AuSb$_2$F$_{12}$ (P$\bar{1}$), neutral fluorine vacancy (site 3 of 6), 30-atom host supercell, chemical potentials taken from the elemental phases by SevenNet-0 (machine-learned potential) (remark: doubtful: it includes the strain energy of another functional's geometry) -> formation enthalpy 2.20 eV
YVO$_3$ (Pnma), selenium atom occupying an oxygen lattice site (5-fold site), substitution level 1/24 by DFT-r2SCAN -> ΔE$_{sub}$ 5.84 eV
(11$\bar{2}$0)-oriented KInSbH surface (R3m), 6.8 Å thick layer by r2SCAN+D3(BJ) -> ionisation energy 3.94 eV
WRh8 (I4/mmm), (110) surface, 11.4 Å film by rev-vdW-DF2 -> WF 4.84 eV
Mo$_2$AsP (P$\bar{6}$m2), neutral molybdenum antisite on the arsenic site, 36-atom host supercell, chemical potentials taken from the elemental phases by DFT (LDA) (remark: doubtful: it includes the strain energy of another functional's geometry) -> formation enthalpy 3.77 eV
(100)-oriented InGaBSb$_3$ surface (Imm2), 4.1 Å thick layer by DFT-r2SCAN -> ionisation energy 4.46 eV
TaCl4 (C2/m), neutral Cl vacancy (site 1 of 3), 40-atom cell by rVV10 -> M$_{tot}$ per cell 1 Bohr magnetons, maximum atom-resolved spin moment 0.183 Bohr magnetons
NiAs-type MgSe (P63/mmc) by MACE-MPA-0+D3(BJ) (machine-learned potential) -> formation enthalpy -1.32 eV per atom; vs measured: MgSe (phase not stated): formation enthalpy -272.9 kJ/mol, or -1.414 eV/atom
La$_5$Ag$_4$Cu (P4/mmm) by r2SCAN+D3(BJ) -> electronic density of states near the Fermi level (within about 0.4 eV) 0.967 states/eV per atom
LaCoGe3 (I4mm) by DFT-PBEsol -> electronic density of states near the Fermi level (within about 0.4 eV) 0.384 states/eV per atom
V$_3$O$_7$ (Pmmn), neutral vanadium vacancy (7-fold site), V-rich limit, 40-atom supercell by r2SCAN+D3(BJ) (remark: doubtful: it includes the strain energy of another functional's geometry) -> formation enthalpy 9.70 eV
La2SeF2Cl2 (R-3m), sheet, 1 layer by HSE06+D3 -> ionisation energy 7.35 eV